Computed values

At the r2SCAN+rVV10 level, the reaction O-H* + O-GeCl3* → (O)2GeCl2* + HCl (later ligand exchange; following O-H* + GeCl4 → O-GeCl3* + HCl; the grafted Ge is bonded to one O of the surface) on amorphous SiO2 with 4.1 OH per nm² (1.45 nm² cell) (remark: one patch of a glass that a learned potential made) shows a Ge-O internuclear distance across the new bond in the optimized product structure of 1.72 Å.